La2MgCo (P4/mmm, No. 123) by r2SCAN => nearest neighbours (La–Co) 3.07 Å, nearest neighbours (La–Mg) 3.57 Å
LiLa4RhO8 (Cmmm, No. 65) by r2SCAN => nearest neighbours (Rh–O) 1.97 Å, nearest neighbours (Li–O) 2.08 Å, nearest neighbours (La–O) 2.38 Å
Pt3Si (I4/mcm, No. 140) by r2SCAN => nearest neighbours (Pt–Si) 2.41 Å
Y4Pd2Zn5 (P2/m) by r2SCAN => nearest neighbours (Zn–Zn) 2.59 Å, nearest neighbours (Pd–Zn) 2.70 Å, nearest neighbours (Y–Pd) 2.82 Å